Computed values

4H-SiC, complex of Si-site Mg and Si-site Ga (MgSi–GaSi), polytype 4H, total charge Q = -1, local symmetry Cs by PBEsol at r2SCAN's lattice (remark: the ground state's spin is unsure) -> mean distance from Mg to 4 C neighbours (for the defect's Mg) 2.095 Å